Computed values

## interstitial H near the interface of amorphous Al2O3 on ZnO(11-20), distance to interface 2 = 4.2 Å, in a-Al<sub>2</sub>O<sub>3</sub>, CN(O) = 1 at q = +1, CN(Al) = 1 at q = -1
TASK results
remark: one site in one model; shallow levels aren't counted; includes a wider rearrangement of the stack
equilibrium defect charge state across the full band gap of ZnO: 1 e